Simulation summary

HSE06 (relaxed in HSE06) + transition-state theory with r2SCAN prefactors predicts that oxygen vacancy (V_O) in low-density amorphous InGaZnO4 (ρ = 4.75 g/cm³) (model 6 (168 atoms/cell)) (remark: a learned potential made the glass; not checked against measurements) has an activation energy Ea for diffusion of the defect with charge +2 between 100 and 400 °C of 1.82 eV and a log10 of the Arrhenius prefactor of the diffusivity in cm²/s for charge +2 between 100 and 400 °C of 0.0.